PBEsol run on AgZrF₆ (No. 2) finished: frontier d-band width W = 0.50 eV, maximum hopping amplitude t_max of the frontier d bands = 0.049 eV, energy spread of the frontier d-orbital levels = 0.00 eV
PBE run on Ti₃Te (No. 223) finished: ρ = 6.41 g/cm^3, decomposition energy (negative if stable) = 55 meV/atom, energy of cohesion = 4.90 eV per atom, density of states at the Fermi level = 1.55 per eV per atom
r2SCAN run on LaNiP (No. 109) finished: computed energy band gap = 0.0 eV
HSE06 run on SrHgO₂ (No. 166) finished: computed energy band gap = 4.0 eV
DFT (HSE06) run on FeO (P21/m), start: HSE06 finished: HSE06 starting-point band gap for G0W0 = 1.48 eV
r2SCAN+rVV10 run on Mn(OH)₃ (No. 1) finished: maximum local magnetic moment = 3.36 μB, net magnetization = 0.90 T, spin polarization ratio at the Fermi energy (absolute value) = 100 %
r2SCAN run on MnCN₂ (No. 166) finished: ρ = 3.46 g/cm^3, decomposition energy (negative if stable) = -6 meV/atom, energy of cohesion = 5.41 eV per atom
r2SCAN run on TiTa₂B₄ (No. 71) finished: bulk modulus = 286 GPa
r2SCAN run on ScOsSi (Pnma) finished: ρ = 9.08 g/cm^3, decomposition energy (negative if stable) = 55 meV/atom, energy of cohesion = 6.43 eV per atom, density of states at the Fermi level = 0.84 per eV per atom
r2SCAN run on Y₂Re₃Ru (No. 166) finished: ρ = 12.60 g/cm^3, decomposition energy (negative if stable) = 35 meV/atom, energy of cohesion = 6.42 eV per atom, density of states at the Fermi level = 0.68 per eV per atom
r2SCAN+rVV10 run on BaSrLaI₇ (No. 12) finished: computed direct gap Eg^dir = 2.95 eV
r2SCAN run on CeMn₂Ni₃ (No. 65) finished: net magnetization = 1.2 μB per atom
r2SCAN run on U₃Rh₄Ge₄ (No. 71) finished: energy by which FM order is favored over the best competing order = -34.4 meV per magnetic atom
r2SCAN run on Sr2GaSbO6 (I4/m) finished: ρ = 6.30 g/cm^3, decomposition energy (negative if stable) = -18 meV/atom, energy of cohesion = 5.07 eV per atom [experiment: density = 6.22 g/cm³ (tetragonal)]
PBE run on Ir₃Al₃Ge₄ (No. 229) finished: atomic volume = 17 Å^3/atom
PBEsol run on Rb3(OH)3·2H2O (Pm) finished: computed direct gap Eg^dir = 3.82 eV